Formula  System  Functional  Remark  Result
amorphous 1:3:6 indium-gallium-zinc oxide  Zn atom (bonded to 4 O; 3.18 Å from the defect) at an O vacancy (charge +2; the missing O was bonded to 1 Ga and 3 Zn; nearest metals Zn at 2.0 Å, Zn at 2.0 Å, Ga at 2.2 Å, Zn at 2.8 Å and Ga at 3.0 Å)  HSE06 on r2SCAN geometries  such values missed their lab check; a learned potential made the glass; includes a lasting rearrangement of the glass  ⁶⁷Zn C_Q -19.8 MHz
amorphous In-Zn oxide (In:Zn = 1:2)  Zn atom (bonded to 4 O; 3.70 Å from the defect) at an O vacancy holding one H (charge +1; as H on metal; the missing O was bonded to 2 In and 2 Zn; nearest metals Zn at 1.9 Å, In at 2.3 Å, Zn at 2.6 Å, In at 2.7 Å and Zn at 3.1 Å)  DFT-r2SCAN  such values missed their lab check; a learned potential made the glass  ⁶⁷Zn C_Q 15.1 MHz; EFG tensor asymmetry 0.88
low-density non-crystalline InGaZnO4 (mass density 5.53 g/cm³)  Zn atom (bonded to 4 O; 3.98 Å from the defect) at an O vacancy with one H 4.3 Å away (charge +1; as H on metal; the missing O was bonded to 3 Ga and 1 Zn; the metals nearest to the vacant site are Ga at 2.1 Å, Zn at 2.2 Å, Ga at 2.4 Å, Ga at 2.5 Å and Ga at 3.1 Å)  HSE06 on r2SCAN geometries  such values missed their lab check; a learned potential made the glass; the structure isn't a minimum in HSE06  ⁶⁷Zn C_Q -28.3 MHz
a-InZnO (In:Zn = 1:5)  Zn atom (bonded to 4 O at 1.97 to 2.00 Å), quenched sample no. 3, free of defects  DFT-r2SCAN  such values missed their lab check; a learned potential made the glass  ⁶⁷Zn C_Q 4.9 MHz; EFG tensor asymmetry 0.31
amorphous 5:1:6 indium-gallium-zinc oxide  Zn atom (bonded to 4 O; 3.67 Å from the defect) at an O vacancy holding one H (charge +1; as H on metal; the missing O was bonded to 2 In and 1 Ga; nearest metals Ga at 1.8 Å, In at 2.5 Å, In at 2.5 Å, Zn at 3.2 Å and In at 3.6 Å)  LAK on r2SCAN geometries  such values missed their lab check; a learned potential made the glass  ⁶⁷Zn C_Q 19.6 MHz
amorphous 3:1:2 indium-gallium-zinc oxide  Zn atom (bonded to 5 O; 2.78 Å from the defect) at interstitial H (charge +1; as a hydroxyl; nearest metals In at 2.5 Å, Ga at 2.5 Å, In at 2.6 Å, In at 2.7 Å and Zn at 2.8 Å)  LAK on r2SCAN geometries  such values missed their lab check; a learned potential made the glass  ⁶⁷Zn C_Q 26.1 MHz
a-GaZnO (Ga:Zn = 1:5)  Zn atom (bonded to 4 O; 3.33 Å from the defect) at an O vacancy (charge +2; the missing O was bonded to 4 Zn; nearest metals Zn at 1.9 Å, Zn at 2.0 Å, Zn at 2.3 Å, Zn at 2.4 Å and Ga at 2.9 Å)  HSE06 on r2SCAN geometries  such values missed their lab check; a learned potential made the glass; the sign means little, as η is near 1  ⁶⁷Zn C_Q -17.3 MHz
amorphous In-Zn oxide (In:Zn = 1:3)  Zn atom (bonded to 4 O; 3.60 Å from the defect) at an O vacancy (charge 0; the missing O was bonded to 4 Zn; nearest metals Zn at 1.2 Å, Zn at 1.5 Å, Zn at 2.6 Å, Zn at 3.0 Å and Zn at 3.0 Å)  HSE06 on r2SCAN geometries  such values missed their lab check; a learned potential made the glass; it may ionize in a larger cell; includes a lasting rearrangement of the glass  ⁶⁷Zn C_Q 16.7 MHz
a-InZnO (In:Zn = 1:1)  Zn atom (bonded to 4 O; 3.65 Å from the defect) (the lower in coupling of 2 such) at an O vacancy (charge 0; the missing O was bonded to 1 In and 2 Zn; nearest metals Zn at 1.4 Å, Zn at 1.7 Å, In at 1.9 Å, Zn at 3.4 Å and Zn at 3.5 Å)  HSE06 on r2SCAN geometries  such values missed their lab check; a learned potential made the glass  ⁶⁷Zn C_Q -14.8 MHz
a-GaZnO (Ga:Zn = 1:1)  Zn atom (bonded to 4 O at 1.95 to 2.03 Å), quenched sample no. 4, free of defects  DFT-r2SCAN  such values missed their lab check; a learned potential made the glass  ⁶⁷Zn C_Q 12.6 MHz; EFG tensor asymmetry 0.63
amorphous 2:1:3 indium-gallium-zinc oxide  Zn atom (bonded to 4 O at 1.85 to 2.09 Å), quenched sample no. 5, free of defects  HSE06 on r2SCAN geometries  such values missed their lab check; a learned potential made the glass  ⁶⁷Zn C_Q -33.3 MHz
amorphous 1:1:2 indium-gallium-zinc oxide  Zn atom (bonded to 4 O; 2.84 Å from the defect) at an O vacancy with one H 3.4 Å away (charge -1; as H on metal; the missing O was bonded to 1 Ga and 3 Zn; the metals nearest to the vacant site are Zn at 1.5 Å, Ga at 1.6 Å, Zn at 2.8 Å, Zn at 3.3 Å and Zn at 3.4 Å)  LAK on r2SCAN geometries  such values missed their lab check; a learned potential made the glass; metals trap two of the electrons, and in HSE06 such forms are almost never as stable as charge +1  ⁶⁷Zn C_Q 18.8 MHz